Calculated properties

LiBaBiI3Cl3 [P1] by PBEsol → density 4.563 g/cc, avg. NN distance rNN 2.745 angstrom, lattice parameter along the a axis 7.004 angstrom, unit-cell parameter b 7.013 angstrom, lattice parameter c 7.030 angstrom, mean bond length at the Cl site for 3-fold coordination 2.752 angstrom
TiNbCN [I4_1md], Mo incorporated on the Nb sublattice (MoNb), substituted fraction x = 1/8 by r2SCAN+SOC → density of electronic states g(E) within roughly 0.4 eV on either side of the Fermi level 0.354 states/eV per atom